First-principles data

compound  symmetry  system  theory  result  expt.
CuNiFeKrS₄  P1, triclinic  -  r2SCAN+rVV10  density ρ 4.11 g cm⁻³; formation energy ΔE_cp relative to the most competing phases 87 meV atom⁻¹; E_coh per atom 3.65 eV atom⁻¹; total density of states (TDOS) at E_F 0.31 per eV per atom  -
Sc₇Si₃  P6₃mc, hexagonal  -  r²SCAN  density ρ 3.13 g cm⁻³; formation energy ΔE_cp relative to the most competing phases 53 meV atom⁻¹; E_coh per atom 4.81 eV atom⁻¹; total density of states (TDOS) at E_F 0.63 per eV per atom  -
Cu₂FeGaTe₄  P4̄m2, tetragonal  -  r2SCAN+rVV10  density ρ 6.00 g cm⁻³; formation energy ΔE_cp relative to the most competing phases 46 meV atom⁻¹; E_coh per atom 3.44 eV atom⁻¹  -
Zn₂AuSbO₆  P2₁/c, monoclinic  -  r2SCAN+rVV10  density ρ 7.85 g cm⁻³; formation energy ΔE_cp relative to the most competing phases 54 meV atom⁻¹; E_coh per atom 3.97 eV atom⁻¹  -
Li(CF₄)₃(PF₆)  P1̄, triclinic  -  r2SCAN+rVV10  density ρ 2.50 g cm⁻³; E_coh per atom 4.26 eV atom⁻¹  -
Fe₂MoO₆  Pm, monoclinic  -  r2SCAN+U  density ρ 4.08 g cm⁻³  -
Ba₂Ag(PO₄)₂  P2₁/c, monoclinic  -  r²SCAN  density ρ 4.64 g cm⁻³; formation energy ΔE_cp relative to the most competing phases 88 meV atom⁻¹; E_coh per atom 5.30 eV atom⁻¹  -
V₂WO₇  P1̄, triclinic  -  r2SCAN+U+rVV10  density ρ 6.10 g cm⁻³; formation energy ΔE_cp relative to the most competing phases 49 meV atom⁻¹  V2WO7 (monoclinic, C2): density = 5.41 g/cm³ (directly measured, not X-ray)
molybdenum tetrafluoride (MoF₄)  P6₃/m, hexagonal  -  r2SCAN+U+rVV10  density ρ 3.77 g cm⁻³; formation energy ΔE_cp relative to the most competing phases 24 meV atom⁻¹  -
HfZn₃  P3̄m1, trigonal  -  r²SCAN  density ρ 9.75 g cm⁻³; formation energy ΔE_cp relative to the most competing phases 24 meV atom⁻¹; E_coh per atom 2.91 eV atom⁻¹; total density of states (TDOS) at E_F 0.50 per eV per atom  -
FeOCl  Pmmn  -  r2SCAN+U  density ρ 3.46 g cm⁻³; formation energy ΔE_cp relative to the most competing phases -7 meV atom⁻¹  density = 3.606 g/cm³ (single crystal, X-ray density)
molybdenum dinitride (MoN₂)  P6₃/mmc, hexagonal  -  r²SCAN  density ρ 7.26 g cm⁻³; formation energy ΔE_cp relative to the most competing phases 30 meV atom⁻¹; E_coh per atom 5.47 eV atom⁻¹  -
In₂SnO₂  P3m1, trigonal  -  r2SCAN+rVV10  density ρ 6.95 g cm⁻³; formation energy ΔE_cp relative to the most competing phases 90 meV atom⁻¹; E_coh per atom 4.07 eV atom⁻¹; total density of states (TDOS) at E_F 0.20 per eV per atom  -
Zn₂OS  I4̄2d, tetragonal  -  r²SCAN  density ρ 4.88 g cm⁻³; formation energy ΔE_cp relative to the most competing phases 65 meV atom⁻¹; E_coh per atom 3.43 eV atom⁻¹  -
FeNbO₂F₄  Pc, monoclinic  -  r2SCAN+U+rVV10  density ρ 4.04 g cm⁻³; formation energy ΔE_cp relative to the most competing phases 20 meV atom⁻¹  -
VPO5  Pmmn  no spin  r²SCAN  density ρ 3.10 g cm⁻³; E_coh per atom 5.44 eV atom⁻¹  -
Al₂B₅  C2/m, monoclinic  -  r²SCAN  density ρ 2.91 g cm⁻³; formation energy ΔE_cp relative to the most competing phases 28 meV atom⁻¹; E_coh per atom 5.48 eV atom⁻¹; total density of states (TDOS) at E_F 0.14 per eV per atom  -
In₂SbTe₂  Cm, monoclinic  -  r2SCAN+rVV10  density ρ 5.67 g cm⁻³; formation energy ΔE_cp relative to the most competing phases 35 meV atom⁻¹; E_coh per atom 2.94 eV atom⁻¹  -
ferroferric oxide (Fe₃O₄)  Cc, monoclinic  -  r2SCAN+U  density ρ 5.08 g cm⁻³; formation energy ΔE_cp relative to the most competing phases 50 meV atom⁻¹  Fe3O4 (magnetite, Fd-3m): density = 5.1 g/cm³ (296 K)
InAlSnO₅  Pbam, orthorhombic  -  r2SCAN+rVV10  density ρ 6.32 g cm⁻³; formation energy ΔE_cp relative to the most competing phases 187 meV atom⁻¹; E_coh per atom 5.21 eV atom⁻¹  -
KBa₂SrCrTiRu₂O₁₂  Cmme, orthorhombic  -  r²SCAN  density ρ 6.08 g cm⁻³; formation energy ΔE_cp relative to the most competing phases 45 meV atom⁻¹; E_coh per atom 5.48 eV atom⁻¹  -
Co₂Ni₂PdAs  Cmcm, orthorhombic  -  r²SCAN  density ρ 9.38 g cm⁻³; formation energy ΔE_cp relative to the most competing phases 48 meV atom⁻¹; E_coh per atom 4.42 eV atom⁻¹; total density of states (TDOS) at E_F 0.68 per eV per atom  -
Na₂AgLuBr₆  P3̄1c, trigonal  NSP calculation  r2SCAN+rVV10  density ρ 4.60 g cm⁻³; E_coh per atom 3.50 eV atom⁻¹  -
BaLaNbO5  P4/nmm  -  r2SCAN+rVV10  density ρ 4.83 g cm⁻³; formation energy ΔE_cp relative to the most competing phases 44 meV atom⁻¹; E_coh per atom 6.82 eV atom⁻¹  -